Simulation summary

- monoclinic ordered Sn0.5Ge1.5SiN4 (space group Pm, No. 6), Al replacing Ge (Al_Ge) (site 2 of 3), 1 in 6: DFT-r2SCAN (remark: doubtful) total spin moment m_s of the cell 0.993 μB
- monoclinic ordered W0.5Mo0.5STe (space group Cm, No. 8), freestanding sheet, 2 layers: HSE06@PBE valence band maximum below the vacuum level 5.1 eV
- Al2ScGaN4 (space group Cm): MACE-MPA-0 (machine-learned potential) V/N 10 A^3/atom
- tetragonal KLaMoO4 (space group P4/nmm, No. 129): DFT-PBEsol density of states N(E) averaged over approximately E_F ± 0.4 eV 0.462 states/eV per atom, spin polarization around the Fermi energy 39.71 %, largest local magnetic moment (spin contribution) 0.456 μB
- tetragonal MoO2, (001)-oriented surface, 8.0 Å film: DFT-PBEsol E_surf 1.4 J/m2
- Ge3Si2C (space group P3m1), Ga substituting for Si (next to 4 Ge), 1 in 8: DFT-r2SCAN density of states N(E) averaged over approximately E_F ± 0.4 eV 0.124 states/eV per atom
- L12 NbCo3, (111)-oriented surface, 8.3 Å film: DFT-PBE density of states N(E) averaged over approximately E_F ± 0.2 eV 1.567 states/eV per atom
- rhombohedral Au4Cu (space group R-3m, No. 166): DFT-r2SCAN calculated E_g 0.0 eV
- tetragonal BiOBr, neutral vacant Bi site (Va_Bi), 24-atom cell, from the pure elements: r2SCAN+D3(BJ) (remark: doubtful) formation energy 7.2 eV
- B11 TiAu (space group P4/nmm), neutral Au vacancy, 32-atom cell, Au-rich: DFT-PBE formation energy 1.9 eV
- tetragonal Pt3Ag2Au (space group P4/mmm, No. 123): PET-OMat-S (machine-learned potential) V/N 17 A^3/atom
- Hf2CSn MAX phase, Y replacing Hf (Y_Hf), 6.25% Y: DFT-PBEsol cell length a 3.320 Å, unit cell dimension c 14.41 Å, average of the 3 shortest interatomic distances from the doping site 2.403 Å, atomic volume change ΔΩ/Ω_0 1.581 %
- monoclinic ordered Sn0.5Si0.5O2 (space group P21/c, No. 14), (010)-oriented surface, 9.1 Å film: HSE06@PBE valence band maximum below the vacuum level 9.2 eV
- A15 Mo3Ga, Li replacing Ga (Li_Ga), 1 in 8: DFT-PBE (remark: doubtful: the average over energy may be far from the value at the Fermi level itself, and can even change the other way) density of states N(E) averaged over approximately E_F ± 0.4 eV 0.459 states/eV per atom
- tetragonal MnFeNi2 (space group I-4m2, No. 119): PET-OMat-S (machine-learned potential) elastic constant C44 133.4 GPa, isotropic Poisson ratio (VRH) -0.055, longitudinal sound speed in the polycrystalline material 4.507 km s⁻¹, aggregate shear-wave velocity V_S 3.269 km s⁻¹, θ_D from the mean sound velocity 471.8 K
- TaNbO5 (space group Pm), neutral O vacancy (site 5 of 5), 28-atom cell: vdW-DF-C09 (remark: doubtful: the moment doesn't fit the electron count, so bands are partly filled on this k-mesh) total spin moment m_s of the cell 1.258 μB, largest local magnetic moment (spin contribution) 0.537 μB
- rhombohedral ordered Ga0.5Al0.5N (space group R3m, No. 160), (11-20)-oriented surface, 7.8 Å film: DFT-PBE valence band maximum below the vacuum level 5.6 eV
- orthorhombic ZrGeTe4 (space group Cmc21, No. 36), (110)-oriented surface, 3.8 Å film: HSE06@PBE calculated direct band gap 1.855 eV
- NiO (space group Fm-3m), (110) surface, 4.5 Å film: optB86b-vdW (remark: not the ground state; doubtful: it includes the strain energy of another functional's geometry) E_surf 1.2 J/m2
- BaTaSbO6 (space group P312): SevenNet-0 (machine-learned potential) K_0 81 GPa
- Pt3Ni5Si8 (space group Pm), neutral Si interstitial, 32-atom cell: DFT-PBEsol density of states N(E) averaged over approximately E_F ± 0.4 eV 0.301 states/eV per atom
- tetragonal Ti3Pd5 (space group P4/mmm, No. 123), (110)-oriented surface, 4.7 Å film: DFT-PBE vacuum work function 4.4 eV
- TiMo, (010) film, about 12 Å thick ({110} on the underlying cubic axes): DFT-r2SCAN calculated E_g 0.0 eV
- InGaO3 (space group R32), neutral H interstitial, 40-atom cell: DFT-PBEsol calculated largest energy gap near the Fermi level 1.547 eV, calculated energy gap between occupied and unoccupied states 0.000 eV [experimental value: undoped InGaO3 (β-Ga2O3 type, C2/m): band gap 3.3 eV (approximate)]